{"compound": "Ta2MoRh9", "space_group": "P4/mmm", "system": "neutral Rh vacancy (site 2 of 4), 48-atom cell", "method": "PBEsol", "density of states within about 0.4 eV of the Fermi level [states/eV per atom]": 0.649}
{"compound": "YTiNbIr2", "space_group": "I-4m2", "method": "PBEsol", "density of states within about 0.4 eV of the Fermi level [states/eV per atom]": 0.673}
{"compound": "Fe2Pd8Ag", "system": "(100) slab, about 13 Å thick (on the ordered crystal's own axes), with Mn for the outermost Fe", "method": "PBEsol", "density of states within about 0.2 eV of the Fermi level [states/eV per atom]": 0.779, "spin polarisation near the Fermi level [%]": -17.37, "largest spin moment on one atom [μB]": 4.100}
{"compound": "HfTiZr2Se2Te6", "space_group": "P1", "method": "optPBE-vdW", "remark": "doubtful: it includes the strain energy of another functional's geometry", "formation energy [eV/atom]": -0.95}
{"compound": "SrPtAuAl5", "space_group": "Imm2", "method": "MS0", "remark": "doubtful: it includes the strain energy of another functional's geometry", "formation energy [eV/atom]": -0.74}
{"compound": "WMoPt4", "space_group": "P4/mmm", "system": "(110) surface, 7.8 Å film", "method": "r²SCAN", "surface energy [J/m2]": 2.62}
{"compound": "chalcopyrite ZnSnAs2", "method": "mBEEF", "computed widest gap near the Fermi level [eV]": 0.253, "computed gap between filled and empty levels [eV]": 0.253, "expt.": "band gap 0.67 eV"}
{"compound": "CdZn6S7", "space_group": "C2", "system": "neutral S vacancy (site 1 of 4), 28-atom cell, from the pure elements", "method": "LDA", "remark": "doubtful: it includes the strain energy of another functional's geometry", "formation energy [eV]": 4.41}
{"compound": "Sc7CoBr12", "space_group": "R-3", "method": "r²SCAN", "lattice constant a [Å]": 13.91, "lattice constant c [Å]": 9.668}
{"compound": "CuZnBi", "system": "Sn_Bi in a sheet, 1 in 8", "method": "MS-PBEl", "remark": "doubtful", "work function [eV]": 3.90}
{"compound": "Ti2Pt", "space_group": "I4/mmm", "system": "(100) surface, 11.0 Å film", "method": "PBEsol", "work function [eV]": 3.84}
{"compound": "LaTlSeTe", "space_group": "R3m", "method": "PET-MAD-S 1.6 (machine-learned potential)", "elastic constant C44 [GPa]": 16.27, "Poisson's ratio (Hill average)": 0.260, "longitudinal speed of sound in a polycrystal [km/s]": 2.755, "transverse speed of sound in a polycrystal [km/s]": 1.569, "elastic Debye temperature [K]": 157.9}